{"compound": "AlY2Ge3 (101) surface", "space_group": "#62", "system": "Y termination above Y and Ge", "method": "DFT-r2SCAN", "work function [eV]": 3.1}
{"compound": "c-boron nitride", "system": "complex of C at the B position and O at the N position (CB–ON)", "method": "DFT-HSE06", "remark": "shallow levels aren't counted", "highest stable charge [e]": 2}
{"compound": "Cu2Co3Ho (10-11) surface", "space_group": "#191", "system": "Cu termination above Co", "method": "DFT-r2SCAN", "work function [eV]": 4.2}
{"compound": "alpha-MoO3", "space_group": "Pnma", "system": "interstitial O", "method": "r²SCAN+rVV10 with HSE06 band edges", "transition level above valence band (+2/+1) [eV]": 0.08, "transition level below conduction band (+2/+1) [eV]": 3.20, "transition level above valence band (+1/0) [eV]": 1.74, "transition level below conduction band (+1/0) [eV]": 1.53, "transition level above valence band (0/-2) [eV]": 2.81, "transition level below conduction band (0/-2) [eV]": 0.46}